formula & symmetry & functional & mean electron effective mass [electron masses] \\
\hline
BeCd6S7 & R3 & GLLB-SC & 0.19 \\
AlGaP₂Te₄Se₄ & P1, no. 1 & GLLB-SC & 0.65 \\